Simulation summary

Crystal, System, Functional, Remark, Result
amorphous ternary oxide containing gallium and zinc in a mole ratio of 1 to 2, "O atom (bonded to 4 Zn; 3.02 Å from the defect) at an O vacancy (charge +2; the missing O was bonded to 1 Ga and 2 Zn; nearest metals Ga at 1.9 Å, Zn at 2.6 Å, Zn at 3.0 Å, Ga at 3.0 Å and Zn at 3.6 Å)", HSE06 on r2SCAN geometries, such values missed their lab check; a learned potential made the glass, C_Q(¹⁷O) -1.28 MHz
the reaction Ru(dmpd)2* → Ru(dmpd)* + dmpd* on Ru(0001) precovered with 7.5 O per nm², "1.59 nm² cell, dmpd: 2,4-dimethylpentadienyl", harmonic transition-state theory on optB88-vdW//rev-vdW-DF2, "the same calculation in rev-vdW-DF2 missed its lab check on clean surfaces' barriers; the barrier may be far too high, as the path may not begin at the reactant's lowest pose; any barrier to entering the layer is left out; DFT didn't follow the whole path; the saddle is mainly another motion than the bond's breaking; may be too fast, as any rise to the separated fragments isn't counted", "log10 of the reactive sticking coefficient at 300 °C, neglecting site blocking by the layer -1.5"
an Al vacancy near the interface of SiO2 on the polar faces of Al0.25Ga0.75N, "3.1 Å into the Al0.25Ga0.75N from interface 1, the metal face, (0001), of Al0.25Ga0.75N against SiO2, at a site bonded to 4 N, Fermi level at the VBM of Al0.25Ga0.75N, against fcc Al", r²SCAN, one site in one model; a broken-symmetry spin state; not checked against measurements, defect formation energy in charge state +1 8.60 eV
gaseous SeMe(NHtBu), name: (tert-butylamido)(methyl)selenium, r2SCAN-D4//ωB97X-D3(BJ), not checked against measurements; an electronic state is unsure; the ion is at best metastable, anion VDE (anion is a weakly bound complex of fragments) 2.22 eV